First-principles data

r²SCAN gives monoclinic CsRbLiBi (P2₁/m, no. 11) a mean atomic volume of 43.5 Å3/atom.
GGA-PBEsol predicts that orthorhombic MgCd₂ZnTe₄ (Pmm2, no. 25) (remark: doubtful) has an ε_s of 10.6.
r²SCAN predicts that rhombohedral B₂AsSb (R3m, no. 160) (remark: without LO-TO splitting) has an ω_max(Γ) of 676 cm^-1.
HSE gives orthorhombic K₅H₄Cl (Immm, no. 71) (remark: without LO-TO splitting) an ω_max(Γ) of 728 cm^-1.